First-principles data

crystal	symmetry	method	result
Be1 K1 P1	P63/mmc, hexagonal	MACE-MPA-0 (machine-learned potential)	elastic stiffness coefficient c44 17.20 GPa; Poisson's ratio from the Hill-averaged bulk and shear moduli 0.229; polycrystalline longitudinal elastic wave velocity v_l 6.835 km s⁻¹; polycrystalline shear wave velocity 4.054 km s⁻¹; Debye characteristic temperature from elastic data 481.3 K
Cd1 Pb2 S3	I4/mmm, tetragonal	LDA	elastic stiffness coefficient c44 16.10 GPa; Poisson's ratio from the Hill-averaged bulk and shear moduli 0.296; polycrystalline longitudinal elastic wave velocity v_l 3.732 km s⁻¹; polycrystalline shear wave velocity 2.009 km s⁻¹; Debye characteristic temperature from elastic data 234.6 K
Ni5 Ru4	I4/mmm, tetragonal	SevenNet-l3i5 (machine-learned potential)	elastic stiffness coefficient c44 109.6 GPa; Poisson's ratio from the Hill-averaged bulk and shear moduli 0.346; polycrystalline longitudinal elastic wave velocity v_l 5.324 km s⁻¹; polycrystalline shear wave velocity 2.582 km s⁻¹; Debye characteristic temperature from elastic data 374.4 K
Pd2 Ru1 Si4	R-3m, rhombohedral	MACE-MPA-0 (machine-learned potential)	elastic stiffness coefficient c44 69.79 GPa; Poisson's ratio from the Hill-averaged bulk and shear moduli 0.431